Simulation summary

Formula & Functional & Remark & Distance to the nearest Cu atom (at the easiest hop's saddle) [Å] & Height above the clean surface's outermost atom (at the easiest hop's saddle) [Å] & Bader charge (at the easiest hop's saddle) [e] & Magnitude of its Hirshfeld spin moment (at the easiest hop's saddle) [μB] \\
\hline
one W atom adsorbed on Cu(111) containing 25 at.% W in the topmost layer & DFT (PBEsol) & the added element's arrangement is assumed & 2.28 & 1.47 & 0.22 & 0.00 \\